Relaxed structures from a DFT study of these cases:
- an O vacancy with added 2 H near the interface of amorphous Al2O3 on SnO(001)
- an O vacancy near the interface of amorphous Al2O3 on SnO(001)

They can include metastable forms and reference structures, such as a clean host or a free molecule. Learned potentials proposed many of the starting structures, and made any amorphous part.

A periodic cell (Al50H2O122Sn48, charge +2), relaxed in r2SCAN+rVV10:
222
Lattice="10.7281 0 0 0 10.7281 0 0 0 28.4067" pbc="T T T"
Sn 7.159 2.101 1.62
Sn 4.58 4.785 1.638
Sn 10.022 4.867 1.608
Sn 7.161 7.509 1.606
Sn 9.732 10.235 1.63
Sn 1.829 2.172 1.687
Sn 4.297 10.149 1.843
Sn 1.829 7.59 1.858
O 8.635 3.49 2.66
O 8.631 6.178 2.721
O 5.699 0.738 2.778
O 0.358 0.873 2.763
O 5.945 6.106 2.818
O 3.255 6.193 2.781
O 5.707 8.782 2.791
O 0.342 8.934 2.828
O 8.397 8.858 2.838
O 8.381 0.827 2.908
O 5.952 3.415 2.867
O 3.269 3.5 2.879
O 0.582 3.553 2.901
O 0.588 6.246 2.913
O 3.019 0.829 2.986
O 3.022 8.847 3.14
Sn 9.838 2.196 3.935
Sn 7.316 4.795 3.892
Sn 4.524 2.148 4.011
Sn 1.923 4.84 4.007
Sn 4.549 7.43 4.021
Sn 9.805 7.535 3.956
Sn 7.073 10.172 3.966
Sn 1.621 10.27 4.064
Sn 1.86 2.129 6.482
Sn 7.234 2.064 6.474
Sn 4.643 4.779 6.466
Sn 10.005 4.781 6.48
Sn 7.211 7.443 6.482
Sn 1.827 7.499 6.482
Sn 9.764 10.144 6.491
Sn 4.403 10.157 6.48
O 5.778 0.731 7.583
O 0.408 0.782 7.553
O 8.681 3.406 7.6
O 3.311 3.47 7.62
O 8.645 6.098 7.614
O 3.273 6.151 7.573
O 0.385 8.829 7.617
O 5.757 8.788 7.575
O 3.091 0.793 7.72
O 5.99 3.411 7.663
O 0.627 3.459 7.712
O 0.604 6.144 7.697
O 5.956 6.104 7.7
O 3.076 8.828 7.733
O 8.433 8.778 7.732
O 8.455 0.736 7.759
Sn 4.52 7.471 8.736
Sn 4.56 2.103 8.773
Sn 9.916 2.083 8.784
Sn 7.334 4.739 8.761
Sn 1.968 4.808 8.758
Sn 9.887 7.454 8.789
Sn 7.079 10.119 8.783
Sn 1.714 10.179 8.784
Sn 4.613 5.013 11.013
Sn 10.211 4.521 11.23
Sn 7.204 7.285 11.267
Sn 1.845 7.56 11.35
Sn 4.503 9.921 11.369
Sn 9.818 10.1 11.403
Sn 7.184 1.799 11.457
Sn 2.265 1.677 11.906
O 6.086 5.715 12.335
O 8.711 5.977 12.272
O 3.328 6.177 12.322
O 5.853 0.39 12.407
O 1.042 3.326 12.359
O 3.83 3.503 12.39
O 5.695 8.463 12.417
O 0.297 8.625 12.414
O 8.968 3.317 12.467
O 0.685 5.998 12.486
O 0.466 0.583 12.581
O 8.388 8.624 12.62
O 8.475 0.619 12.762
H 6.434 3.034 12.765
H 4.597 3.138 12.866
O 3.047 8.938 12.859
Sn 9.855 7.263 13.377
Sn 7.481 4.596 13.544
Sn 2.134 4.72 13.481
Sn 7.044 9.951 13.715
Sn 9.942 1.931 13.768
Sn 4.441 7.41 13.76
O 2.726 1.193 13.988
Sn 1.626 10.065 14.149
Sn 4.007 2.132 15.429
O 10.454 4.482 15.533
Al 10.351 6.465 15.843
O 1.471 6.175 16.047
O 3.06 8.68 16.344
Al 1.327 4.435 16.394
O 2.483 3.163 16.677
O 0.056 8.11 16.657
O 8.929 5.94 16.886
Al 1.835 7.642 16.925
O 3.428 0.736 17.012
Al 9.519 4.269 17.034
O 0.448 1.412 17.293
O 8.793 10.659 17.26
Al 3.816 9.776 17.436
O 8.569 2.882 17.514
Al 9.796 9.194 17.616
Al 2.076 1.738 17.684
O 5.631 3.837 17.7
Al 9.573 1.403 17.855
O 8.24 8.418 17.932
O 5.559 9.337 17.929
O 0.32 4.55 17.963
Al 7.256 10.104 18.133
Al 6.904 2.854 18.349
Al 8.318 6.723 18.343
O 4.264 6.681 18.418
O 6.628 1.118 18.649
O 1.663 7.079 18.623
O 6.691 6.498 18.812
Al 5.505 7.804 18.902
O 2.813 9.577 18.904
Al 5.707 5.004 19.013
O 10.619 9.342 19.2
Al 0.481 5.794 19.302
O 2.311 1.758 19.491
O 9.436 6.052 19.529
O 9.46 1.145 19.572
O 7.072 3.982 19.744
Al 3.213 6.115 19.669
Al 1.47 8.5 19.88
O 7.606 9.999 19.916
O 1.913 4.892 20.032
Al 2.896 0.135 20.106
Al 6.4 0.666 20.44
O 4.546 5.102 20.393
Al 9.446 9.979 20.438
O 5.631 8.293 20.639
O 4.518 0.468 20.672
Al 2.101 3.191 20.653
O 0.5 7.153 20.751
Al 9.927 1.925 21.034
O 2.956 7.342 20.958
O 1.821 9.844 21.129
Al 9.364 6.563 21.315
O 8.874 8.351 21.259
O 6.228 2.203 21.351
O 0.577 2.913 21.398
Al 7.221 3.8 21.536
Al 7.165 8.893 21.502
O 3.537 3.066 21.682
O 10.025 0.3 21.79
O 8.824 3.068 21.794
O 7.805 5.705 21.844
Al 4.426 7.832 21.887
Al 4.627 1.73 21.959
Al 1.399 6.335 22.093
O 6.834 10.584 22.065
Al 4.29 4.746 22.189
O 10.525 5.459 22.305
O 4.925 6.39 22.699
O 2.575 5.188 22.833
Al 2.043 9.336 22.802
Al 10.048 3.808 22.926
O 5.963 4.214 22.948
O 3.811 9.121 22.941
Al 6.672 6.239 23.115
O 6.823 8.133 23.055
O 1.425 7.722 23.244
Al 10.465 0.487 23.521
O 4.351 0.996 23.521
Al 7.339 0.515 23.591
O 10.514 2.224 23.83
O 1.325 10.525 23.822
O 7.238 2.179 24.084
O 8.904 10.594 24.084
O 9.046 4.298 24.321
Al 4.621 9.874 24.349
Al 5.81 3.257 24.645
O 3.948 3.581 24.571
Al 2.605 4.735 24.59
O 7.095 6.522 24.812
O 6.366 10.301 24.787
Al 6.877 8.335 24.878
Al 1.387 7.34 24.971
Al 3.683 1.733 25.065
O 1.009 4.222 25.134
O 5.082 8.303 25.222
Al 8.313 2.878 25.431
O 2.841 6.337 25.388
Al 0.445 2.463 25.52
O 10.601 6.626 25.457
O 3.553 10.532 25.605
O 2.048 1.758 25.666
Al 10.015 4.934 25.685
O 1.379 8.828 25.802
Al 1.635 10.649 25.804
O 10.636 0.516 25.893
O 5.242 1.947 25.855
O 6.915 3.93 25.875
Al 9.044 10.502 25.878
O 8.41 8.767 25.987
Al 7.002 5.614 26.33
Al 4.263 7.126 26.292
Al 6.268 0.651 26.397
O 7.972 1.101 26.374
O 9.806 3.218 26.409
Al 9.521 7.459 26.669
O 8.704 5.874 26.843
O 5.492 6.139 26.971
O 3.373 8.172 27.418
Al 3.829 9.928 27.391
O 5.492 10.395 27.546
Al 1.537 8.623 27.617
O 2.069 10.348 27.657
O 10.604 8.088 27.865

A periodic cell (Al50H2O122Sn48), relaxed in r2SCAN+rVV10:
222
Lattice="10.7281 0 0 0 10.7281 0 0 0 28.4067" pbc="T T T"
Sn 7.068 2.087 1.636
Sn 4.51 4.748 1.645
Sn 9.944 4.847 1.623
Sn 7.136 7.489 1.62
Sn 9.684 10.224 1.641
Sn 1.736 2.152 1.689
Sn 1.802 7.564 1.854
Sn 4.266 10.117 1.858
O 8.533 3.477 2.654
O 8.585 6.167 2.741
O 5.633 0.714 2.797
O 0.282 0.858 2.784
O 5.9 6.074 2.781
O 3.211 6.16 2.772
O 5.688 8.753 2.793
O 8.38 8.849 2.84
O 0.328 8.914 2.804
O 2.946 0.785 2.929
O 8.311 0.81 2.88
O 5.848 3.39 2.883
O 0.48 3.537 2.903
O 3.168 3.461 2.859
O 0.546 6.227 2.881
O 3.009 8.817 3.12
Sn 7.237 4.777 3.914
Sn 4.428 2.117 4.027
Sn 9.748 2.181 3.953
Sn 1.848 4.813 4.016
Sn 4.514 7.393 4.03
Sn 9.778 7.522 3.972
Sn 7.035 10.152 3.988
Sn 1.58 10.242 4.07
Sn 7.131 2.047 6.466
Sn 1.744 2.095 6.482
Sn 4.568 4.748 6.491
Sn 9.929 4.769 6.477
Sn 1.818 7.429 6.503
Sn 7.155 7.42 6.508
Sn 4.357 10.062 6.502
Sn 9.682 10.128 6.489
O 8.561 3.412 7.53
O 2.991 0.706 7.62
O 5.69 0.675 7.557
O 0.305 0.758 7.562
O 3.192 3.4 7.587
O 3.231 6.089 7.568
O 8.608 6.106 7.592
O 5.724 8.721 7.627
O 0.353 8.802 7.577
O 8.363 0.73 7.664
O 5.874 3.349 7.688
O 0.5 3.438 7.694
O 5.931 6.035 7.65
O 0.556 6.114 7.674
O 8.404 8.773 7.712
O 3.042 8.754 7.759
Sn 4.454 2.034 8.748
Sn 1.637 10.13 8.743
Sn 9.815 2.077 8.805
Sn 1.886 4.741 8.783
Sn 7.265 4.709 8.762
Sn 4.476 7.44 8.85
Sn 9.845 7.437 8.787
Sn 7.032 10.109 8.82
Sn 4.6 4.869 10.967
Sn 1.829 1.671 11.083
Sn 10.052 4.579 11.215
Sn 1.872 7.482 11.298
Sn 9.728 10.049 11.343
Sn 4.162 10.18 11.255
Sn 7.103 7.256 11.373
Sn 7.048 1.843 11.495
O 3.52 3.406 12.192
O 5.795 0.272 12.309
O 6.09 5.489 12.257
O 8.676 6.044 12.312
O 3.327 6.076 12.267
O 0.309 8.564 12.262
O 0.493 0.547 12.408
O 0.726 3.249 12.355
O 8.781 3.38 12.415
O 0.679 5.947 12.424
O 8.467 0.678 12.583
H 3.928 2.647 12.643
O 8.465 8.721 12.615
O 5.875 8.234 12.778
O 3.071 8.92 12.783
H 6.364 2.867 13.024
Sn 9.894 7.305 13.336
Sn 2.052 4.539 13.377
Sn 9.986 1.992 13.586
Sn 7.376 4.521 13.605
Sn 6.972 9.919 13.672
Sn 4.302 7.365 13.788
Sn 1.699 10.223 14.029
O 2.888 1.166 14.202
Sn 4.14 2.105 15.467
O 10.484 4.518 15.513
Al 10.398 6.493 15.793
O 1.513 6.207 16.019
Al 1.396 4.454 16.305
O 3.114 8.717 16.399
O 2.555 3.228 16.729
O 0.103 8.135 16.665
O 8.983 5.982 16.879
Al 1.874 7.667 16.896
Al 9.576 4.31 17.014
O 3.516 0.785 17.171
O 0.513 1.444 17.335
O 8.845 10.708 17.277
O 8.628 2.931 17.539
Al 3.862 9.815 17.475
Al 9.853 9.24 17.596
Al 2.142 1.806 17.701
O 5.701 3.912 17.709
Al 9.631 1.451 17.858
O 0.376 4.586 17.938
O 8.297 8.465 17.934
O 5.615 9.372 17.96
Al 7.309 10.148 18.128
Al 6.956 2.91 18.35
Al 8.385 6.767 18.329
O 4.367 6.669 18.455
O 1.741 7.096 18.618
O 6.684 1.17 18.666
O 6.775 6.551 18.858
Al 5.573 7.841 18.918
Al 5.75 5.071 19.018
O 2.88 9.569 18.958
O 10.673 9.379 19.193
Al 0.536 5.816 19.263
O 2.333 1.798 19.538
O 9.496 6.088 19.524
O 9.513 1.177 19.581
Al 3.256 6.138 19.669
O 7.111 4.024 19.764
Al 1.519 8.537 19.868
O 7.651 10.037 19.922
Al 2.937 0.172 20.109
O 1.945 4.927 20.064
Al 6.445 0.706 20.441
O 4.585 5.119 20.413
Al 9.497 10.019 20.423
O 4.561 0.502 20.684
Al 2.139 3.224 20.68
O 0.552 7.197 20.745
O 5.677 8.328 20.659
Al 9.973 1.957 21.04
O 3.005 7.351 20.979
O 1.859 9.879 21.142
Al 9.427 6.601 21.303
O 8.928 8.389 21.258
O 6.269 2.235 21.371
O 0.614 2.954 21.443
Al 7.266 3.832 21.541
Al 7.219 8.929 21.501
O 3.575 3.094 21.714
O 10.069 0.331 21.797
O 8.868 3.095 21.802
O 7.865 5.739 21.853
Al 4.471 7.859 21.895
Al 4.668 1.757 21.97
Al 1.462 6.366 22.071
O 6.881 10.617 22.071
Al 4.34 4.778 22.197
O 10.583 5.496 22.304
O 4.981 6.423 22.712
O 2.626 5.219 22.846
Al 2.087 9.363 22.804
Al 10.11 3.837 22.916
O 6.013 4.247 22.962
O 3.855 9.148 22.952
Al 6.731 6.275 23.115
O 6.887 8.168 23.06
O 1.474 7.747 23.242
Al 10.511 0.511 23.523
O 4.395 1.022 23.535
Al 7.387 0.538 23.597
O 10.553 2.245 23.847
O 1.369 10.548 23.832
O 7.285 2.202 24.087
O 8.954 10.619 24.094
O 9.103 4.323 24.315
Al 4.664 9.9 24.363
Al 5.858 3.283 24.649
O 3.996 3.605 24.589
Al 2.653 4.759 24.595
O 7.147 6.552 24.815
O 6.412 10.327 24.792
Al 6.925 8.365 24.879
Al 1.434 7.364 24.966
Al 3.733 1.753 25.082
O 1.06 4.242 25.143
O 5.129 8.325 25.222
Al 8.367 2.904 25.422
O 2.886 6.36 25.391
O 10.647 6.649 25.448
Al 0.491 2.482 25.532
O 3.603 10.559 25.624
O 2.095 1.78 25.676
Al 10.064 4.958 25.683
O 1.434 8.845 25.805
Al 1.686 10.666 25.82
O 10.686 0.538 25.911
O 5.295 1.973 25.864
O 6.97 3.955 25.871
Al 9.095 10.525 25.891
O 8.454 8.791 25.984
Al 7.049 5.638 26.328
Al 4.308 7.151 26.293
Al 6.319 0.676 26.409
O 8.022 1.126 26.374
O 9.851 3.244 26.41
Al 9.563 7.482 26.66
O 8.752 5.895 26.832
O 5.532 6.15 26.956
O 3.421 8.191 27.42
Al 3.878 9.947 27.435
O 5.548 10.404 27.541
Al 1.582 8.634 27.629
O 2.108 10.363 27.663
O 10.64 8.118 27.845

A periodic cell (Al50H2O122Sn48, charge -1, net moment 1 μB), relaxed in r2SCAN+rVV10:
222
Lattice="10.7281 0 0 0 10.7281 0 0 0 28.4067" pbc="T T T"
Sn 1.688 2.027 1.718
Sn 7.027 1.979 1.685
Sn 4.491 4.652 1.681
Sn 9.904 4.701 1.654
Sn 7.124 7.383 1.659
Sn 9.649 10.095 1.671
Sn 1.801 7.435 1.839
Sn 4.254 10.028 1.883
O 8.489 3.35 2.719
O 0.242 0.713 2.824
O 3.206 6.046 2.824
O 5.889 5.985 2.82
O 8.572 6.038 2.775
O 5.681 8.665 2.818
O 0.317 8.768 2.798
O 5.598 0.627 2.864
O 8.269 0.683 2.915
O 5.802 3.305 2.924
O 0.432 3.394 2.947
O 3.125 3.354 2.865
O 0.542 6.083 2.872
O 8.372 8.722 2.9
O 2.906 0.677 2.966
O 3.001 8.705 3.125
Sn 9.71 2.039 4.002
Sn 1.816 4.692 4.037
Sn 7.207 4.671 3.96
Sn 9.783 7.386 3.99
Sn 7.011 10.036 4.035
Sn 4.377 2.021 4.063
Sn 4.492 7.303 4.062
Sn 1.556 10.1 4.089
Sn 1.717 1.906 6.519
Sn 7.062 1.888 6.489
Sn 4.534 4.601 6.523
Sn 9.931 4.572 6.491
Sn 1.785 7.269 6.534
Sn 7.165 7.29 6.501
Sn 9.686 9.921 6.516
Sn 4.327 9.981 6.507
O 0.283 0.536 7.622
O 8.328 0.544 7.644
O 5.638 0.59 7.593
O 8.525 3.225 7.573
O 3.15 3.253 7.599
O 8.595 5.92 7.575
O 0.354 8.58 7.609
O 5.717 8.639 7.563
O 2.946 0.557 7.686
O 0.461 3.211 7.73
O 5.843 3.265 7.71
O 0.555 5.886 7.676
O 3.231 5.944 7.663
O 5.914 5.957 7.685
O 3.057 8.609 7.753
O 8.403 8.601 7.756
Sn 4.409 1.925 8.831
Sn 9.744 1.862 8.778
Sn 1.861 4.565 8.834
Sn 7.26 4.571 8.767
Sn 9.809 7.226 8.84
Sn 4.491 7.298 8.79
Sn 1.647 9.94 8.817
Sn 7.003 9.92 8.848
Sn 6.918 7.26 11.031
Sn 7.138 1.623 11.11
Sn 9.659 9.739 11.129
Sn 4.954 4.819 11.166
Sn 1.937 7.142 11.212
Sn 1.772 1.813 11.257
Sn 9.878 4.259 11.266
Sn 4.318 9.929 11.306
O 0.244 0.385 12.223
O 0.312 8.412 12.207
O 8.259 0.192 12.324
O 8.528 2.84 12.251
O 5.595 0.713 12.377
O 3.233 3.05 12.364
O 0.765 5.815 12.409
O 5.686 8.586 12.409
O 0.508 3.085 12.527
O 3.548 5.869 12.468
O 8.421 8.284 12.496
O 2.961 8.551 12.485
O 2.911 0.439 12.601
O 8.754 5.484 12.589
H 6.002 4.112 12.691
Sn 9.892 7.035 13.298
Sn 9.767 1.662 13.523
Sn 2.067 4.434 13.489
Sn 1.504 9.799 13.538
Sn 7.149 9.65 13.61
Sn 4.262 1.724 13.66
Sn 4.392 7.357 13.803
Sn 7.462 4.428 13.931
O 6.575 6.371 14.293
H 6.493 6.404 15.258
O 10.538 4.594 15.598
Al 10.446 6.562 15.828
O 1.557 6.308 16.035
O 3.093 8.881 16.421
Al 1.431 4.574 16.476
O 0.126 8.227 16.651
O 8.971 6.092 16.881
Al 1.903 7.771 16.921
O 2.647 3.552 17.058
Al 9.583 4.423 17.066
O 8.923 0.1 17.296
O 0.608 1.667 17.299
O 8.685 3.019 17.578
O 5.883 4.123 17.626
Al 9.903 9.34 17.606
Al 3.9 9.85 17.575
Al 2.226 2.065 17.81
O 3.431 0.766 17.898
Al 9.741 1.571 17.864
O 8.342 8.588 17.939
O 0.329 4.756 18.026
O 5.687 9.461 17.956
Al 7.369 10.269 18.156
Al 7.009 3.035 18.346
Al 8.4 6.892 18.346
O 4.41 6.739 18.464
O 1.769 7.157 18.63
O 6.737 1.293 18.679
O 6.799 6.694 18.895
Al 5.777 5.2 18.997
Al 5.571 7.961 18.956
O 3.105 9.368 19.102
O 0.014 9.481 19.182
Al 0.531 5.961 19.331
O 9.627 1.286 19.588
O 9.49 6.237 19.563
O 2.227 1.993 19.676
Al 3.263 6.214 19.661
Al 3.045 0.33 19.81
O 7.108 4.127 19.787
Al 1.612 8.627 19.907
O 7.708 10.17 19.945
O 1.92 5.068 20.177
Al 6.457 0.835 20.447
O 4.597 5.197 20.405
Al 9.57 10.137 20.425
O 4.593 0.635 20.642
O 5.71 8.45 20.686
Al 2.124 3.363 20.796
O 0.571 7.33 20.755
O 3.022 7.405 21.011
Al 10.016 2.077 21.064
O 1.908 10.05 21.07
Al 9.444 6.736 21.337
O 8.969 8.524 21.285
O 6.271 2.348 21.411
Al 7.256 9.056 21.514
O 0.603 3.11 21.592
Al 7.272 3.936 21.556
O 10.084 0.452 21.821
O 3.592 3.22 21.786
O 8.876 3.202 21.808
O 7.889 5.857 21.874
Al 4.481 7.976 21.891
Al 4.651 1.843 21.958
O 6.884 0.003 22.085
Al 1.509 6.478 22.053
Al 4.367 4.895 22.201
O 10.602 5.639 22.332
O 5.011 6.544 22.708
Al 2.113 9.532 22.729
Al 10.132 3.957 22.914
O 2.653 5.335 22.878
O 3.875 9.266 22.946
O 6.038 4.373 22.994
Al 6.754 6.39 23.125
O 6.934 8.284 23.077
O 1.51 7.895 23.209
Al 10.52 0.617 23.538
O 4.406 1.123 23.545
Al 7.404 0.647 23.605
O 1.386 10.663 23.831
O 10.506 2.339 23.914
O 7.307 2.308 24.104
O 8.966 10.714 24.113
O 9.129 4.444 24.324
Al 4.68 10.016 24.353
O 4.015 3.712 24.634
Al 2.673 4.865 24.61
Al 5.88 3.392 24.661
O 7.166 6.665 24.831
O 6.43 10.436 24.808
Al 1.46 7.488 24.918
Al 6.948 8.478 24.886
Al 3.752 1.866 25.09
O 1.086 4.339 25.169
O 5.149 8.436 25.228
Al 8.405 3.019 25.409
O 2.901 6.476 25.389
O 10.68 6.761 25.434
Al 0.505 2.582 25.56
O 3.621 10.655 25.631
O 2.112 1.877 25.69
Al 10.099 5.067 25.684
Al 1.705 0.036 25.812
O 1.448 8.948 25.799
O 5.316 2.074 25.877
O 7.001 4.059 25.884
Al 9.111 10.631 25.905
O 10.708 0.625 25.951
O 8.481 8.895 26.008
Al 7.078 5.743 26.334
Al 4.331 7.246 26.281
Al 6.338 0.778 26.421
O 8.041 1.224 26.4
O 9.87 3.361 26.431
Al 9.602 7.585 26.654
O 8.787 6.006 26.838
O 5.552 6.248 26.96
O 3.441 8.276 27.418
Al 3.899 10.033 27.418
Al 1.616 8.713 27.599
O 5.554 10.519 27.566
O 2.136 10.439 27.675
O 10.689 8.184 27.859

A periodic cell (Al50H2O122Sn48, charge +2), relaxed in r2SCAN+rVV10:
222
Lattice="10.7281 0 0 0 10.7281 0 0 0 28.4067" pbc="T T T"
Sn 1.765 1.925 1.727
Sn 7.098 1.899 1.707
Sn 4.489 4.556 1.713
Sn 9.899 4.655 1.679
Sn 7.141 7.311 1.692
Sn 9.758 10.026 1.678
Sn 1.832 7.324 1.856
Sn 4.365 9.904 1.881
O 8.515 3.308 2.802
O 5.713 0.524 2.914
O 0.358 0.644 2.901
O 0.456 3.328 2.94
O 3.194 5.912 2.924
O 5.869 5.894 2.858
O 0.52 6.017 2.946
O 8.551 5.989 2.861
O 0.393 8.704 2.867
O 8.45 8.678 2.907
O 3.023 0.569 2.997
O 8.38 0.644 2.971
O 3.147 3.24 2.955
O 5.826 3.21 2.956
O 5.768 8.567 2.952
O 3.067 8.582 3.167
Sn 9.787 1.981 4.013
Sn 7.205 4.599 3.982
Sn 9.815 7.335 4.011
Sn 4.442 1.907 4.071
Sn 1.815 4.595 4.06
Sn 4.511 7.203 4.099
Sn 1.663 10.009 4.1
Sn 7.115 9.972 4.054
Sn 1.764 1.868 6.524
Sn 7.138 1.857 6.496
Sn 4.493 4.538 6.499
Sn 9.874 4.563 6.507
Sn 1.795 7.238 6.531
Sn 7.161 7.246 6.518
Sn 4.433 9.888 6.535
Sn 9.796 9.92 6.529
O 8.516 3.211 7.631
O 0.399 0.538 7.68
O 3.086 0.515 7.686
O 5.77 0.505 7.655
O 8.444 0.533 7.69
O 0.459 3.22 7.7
O 3.141 3.196 7.66
O 5.83 3.192 7.667
O 0.492 5.899 7.694
O 3.167 5.876 7.659
O 5.849 5.878 7.658
O 8.527 5.896 7.657
O 0.418 8.583 7.671
O 3.108 8.555 7.733
O 5.789 8.557 7.686
O 8.47 8.583 7.714
Sn 4.459 1.853 8.802
Sn 9.803 1.874 8.814
Sn 1.832 4.545 8.819
Sn 7.184 4.543 8.784
Sn 4.483 7.192 8.829
Sn 9.841 7.231 8.827
Sn 1.751 9.911 8.835
Sn 7.116 9.922 8.833
Sn 4.544 4.522 11.225
Sn 1.804 1.765 11.313
Sn 7.171 1.75 11.281
Sn 9.881 4.441 11.291
Sn 1.887 7.199 11.294
Sn 9.763 9.898 11.294
Sn 7.121 7.15 11.357
Sn 4.409 9.868 11.427
H 5.882 3.154 11.589
O 8.633 5.871 12.342
O 0.346 0.496 12.38
O 3.358 3.105 12.409
O 0.57 5.83 12.392
O 3.239 5.841 12.375
O 0.396 8.514 12.361
O 3.01 0.423 12.51
O 8.414 0.429 12.495
O 5.734 0.588 12.53
O 0.516 3.144 12.47
O 8.43 3.153 12.467
O 5.936 5.671 12.5
O 5.778 8.515 12.535
O 8.461 8.498 12.542
O 3.083 8.493 12.612
Sn 9.89 7.156 13.376
Sn 1.939 4.451 13.547
Sn 9.831 1.823 13.657
Sn 4.457 7.128 13.734
Sn 1.686 9.871 13.693
Sn 7.107 9.879 13.69
H 5.873 3.127 13.769
Sn 7.268 4.527 13.83
Sn 4.375 1.768 13.851
O 10.51 4.593 15.612
Al 10.434 6.554 15.905
O 1.544 6.281 16.041
O 3.117 8.825 16.357
Al 1.383 4.564 16.566
O 0.132 8.231 16.632
O 8.963 6.091 16.905
Al 1.92 7.747 16.945
O 2.622 3.5 16.969
Al 9.541 4.412 17.094
O 8.9 0.074 17.269
O 0.569 1.669 17.252
O 8.638 2.994 17.529
Al 3.883 9.819 17.546
O 5.836 4.076 17.624
Al 9.884 9.32 17.617
O 3.407 0.738 17.838
Al 9.708 1.55 17.847
Al 2.201 2.029 17.774
O 8.324 8.567 17.938
O 5.662 9.433 17.944
O 0.294 4.735 18.049
Al 7.343 10.245 18.16
Al 6.973 3.002 18.348
Al 8.365 6.879 18.374
O 4.359 6.73 18.455
O 1.723 7.133 18.63
O 6.712 1.261 18.667
O 6.758 6.666 18.888
Al 5.751 5.167 18.992
Al 5.536 7.934 18.954
O 3.039 9.353 19.051
O 10.712 9.463 19.188
Al 0.501 5.949 19.371
O 9.591 1.284 19.565
O 2.207 1.976 19.635
O 9.458 6.212 19.578
Al 3.243 6.191 19.676
Al 3.016 0.308 19.792
O 7.094 4.105 19.773
Al 1.583 8.609 19.912
O 7.683 10.15 19.946
O 1.901 5.042 20.167
Al 6.43 0.813 20.445
O 4.582 5.184 20.409
Al 9.534 10.109 20.43
O 4.564 0.616 20.624
O 5.681 8.43 20.684
Al 2.096 3.334 20.781
O 0.544 7.312 20.764
Al 9.976 2.073 21.042
O 2.992 7.396 21.008
O 1.896 10.036 21.062
O 8.936 8.504 21.294
O 6.246 2.331 21.401
Al 9.406 6.717 21.356
Al 7.222 9.037 21.523
O 0.572 3.089 21.576
Al 7.244 3.923 21.551
O 10.048 0.446 21.802
O 3.56 3.202 21.779
O 8.844 3.188 21.815
Al 4.623 1.827 21.942
O 7.855 5.841 21.883
Al 4.454 7.954 21.892
Al 1.479 6.469 22.069
O 6.853 10.714 22.09
Al 4.339 4.876 22.206
O 10.575 5.625 22.341
O 4.979 6.527 22.721
Al 2.092 9.527 22.725
Al 10.103 3.942 22.915
O 2.623 5.326 22.884
O 3.852 9.248 22.947
O 6.014 4.355 22.997
Al 6.721 6.374 23.137
O 6.898 8.273 23.092
O 1.484 7.892 23.216
Al 10.492 0.621 23.505
O 4.389 1.111 23.538
Al 7.385 0.646 23.6
O 1.35 10.658 23.827
O 10.488 2.334 23.923
O 7.293 2.3 24.126
O 8.951 10.721 24.118
O 9.114 4.442 24.34
Al 4.67 10.016 24.325
O 3.995 3.711 24.632
Al 2.652 4.861 24.613
Al 5.864 3.389 24.662
O 7.133 6.659 24.85
O 6.415 10.431 24.819
Al 1.447 7.484 24.92
Al 6.932 8.472 24.898
Al 3.73 1.878 25.068
O 1.071 4.336 25.195
O 5.131 8.449 25.274
Al 8.387 3.028 25.418
O 2.889 6.474 25.401
O 10.677 6.761 25.475
Al 0.483 2.58 25.567
O 3.586 10.635 25.6
O 2.094 1.87 25.686
Al 10.092 5.063 25.692
Al 1.671 0.047 25.772
O 1.412 8.956 25.799
O 5.285 2.066 25.876
O 6.976 4.058 25.902
Al 9.092 10.64 25.903
O 10.69 0.626 25.999
O 8.481 8.896 26.041
Al 4.321 7.225 26.294
Al 6.309 0.773 26.415
O 8.013 1.209 26.44
Al 7.064 5.742 26.352
O 9.851 3.361 26.453
Al 9.603 7.587 26.681
O 8.769 6.016 26.879
O 5.551 6.261 27.024
Al 3.882 10.011 27.316
O 3.408 8.259 27.437
Al 1.601 8.731 27.565
O 5.496 10.562 27.605
O 2.153 10.435 27.704
O 10.704 8.164 27.924
